Simulation summary

r²SCANh predicts that Cd<sub>2</sub>Hg<sub>3</sub>ZnTe<sub>6</sub> (Cm, monoclinic) (under 4 GPa) has a calculated direct gap E<sub>g</sub>,dir of 0.936 eV.
PBEsol predicts that Hf<sub>2</sub>ZrTiO<sub>8</sub> (C2/m, monoclinic) has a calculated E<sub>g</sub> of 2.51 eV.
PBEsol predicts that NbMoCo<sub>10</sub> (P312, trigonal) (under 1.5 GPa) has a near-Fermi-level density of states (DOS, window half-width ≈ 0.4 eV) of 1.341 states/eV per atom, a spin polarisation near the Fermi level of -26.96 % and a maximum spin magnetic moment on a single atom of 1.041 μ_B.
PET-OMat-S (machine-learned potential) gives Ta<sub>3</sub>Co<sub>2</sub>Ga<sub>3</sub> (P-62m, hexagonal) a lowest zone-center optical phonon frequency (negative if imaginary) of 93.85 1/cm.
PBEsol gives CaFeSi<sub>2</sub> (Cmcm, orthorhombic) (under 10 GPa) a magnetic moment per atom of 0.00 μB/atom.
PET-OMat-S (machine-learned potential) gives Mg<sub>2</sub>CuAlSe<sub>4</sub> (I-42m, tetragonal) a bulk elastic modulus of 54 GPa.
OFR2 gives Pd<sub>7</sub>Tl (Fm-3m, cubic) a calculated E<sub>g</sub> of 0.00 eV.
MACE-MPA-0 (machine-learned potential) predicts that La<sub>3</sub>ZnO (Pm-3m, cubic) has a lowest zone-center optical phonon frequency (negative if imaginary) of 33.72 1/cm.
PBEsol gives SrIrO3 (Imma) a near-Fermi-level density of states (DOS, window half-width ≈ 0.2 eV) of 0.723 states/eV per atom.
HSE12 predicts that AlIr<sub>2</sub>Cu<sub>21</sub> (P2/m, monoclinic) has a calculated E<sub>g</sub> of 0.00 eV.
N12 gives Sr<sub>4</sub>ZnSi<sub>3</sub> (Pmm2, orthorhombic) an average volume per atom of 27.2 Å³/atom.
When CdIn2O4 (Fd-3m) is measured, a = 9.167 Å (spinel) and the density is 6.92 g/cm³ (spinel, powder). HSE06 gives spinel cadmium indate a lattice parameter a of 9.210 Å, a theoretical density of 6.904 g/cm³, a mean nearest-neighbour distance of 2.189 Å, a shortest center-to-vertex distance in the O coordination polyhedron of 2.186 Å and a first-shell O bond distance (max.) of 2.209 Å.